First-principles data

Si(111), with one H on each top Si atom, then modified (added HCl: 2.6 per nm²), recoil ejection of SiCl3 from the surface, kick along the outward normal to the group SiCl3 as a whole, which has 1 Si-Si bond to the surface and whose Si lies 0.82 Å below the highest atom, 1.15 nm² cell at 0 K by r²SCAN → length of its Si-Si bond to the surface (before the kick) 2.34 Å, mean Si-Cl bond length within the group (before the kick) 2.05 Å, sum of Bader charges over the group's atoms prior to recoil -0.35 e